formula & space group & case & method & result \\
\hline
K2SrPbF8 & P2/m & - & r2SCAN shifted to the HSE06 gap & direct optical absorption onset E_onset at 1 μm⁻¹ 4.13 eV; calculated E_onset − Eg 0.36 eV; direct optical absorption onset E_onset at 10 μm⁻¹ 5.51 eV; direct absorption coefficient at 589 nm 0.00 per μm; η_max of an ideal 0.5 μm thick solar cell (direct transitions only) 0.0 % \\
Ni6CuSb & P-6m2, No. 187 & 121Sb Mössbauer effect & r2SCAN & Sb isomer shift δ (vs. InSb) 3.20 mm/s; Sb quadrupole coupling constant 0.78 mm/s; electric field gradient (EFG) Vzz at antimony nuclei -1.77 ×10²¹ V/m²; Sb quadrupolar asymmetry parameter ηQ 0.91 \\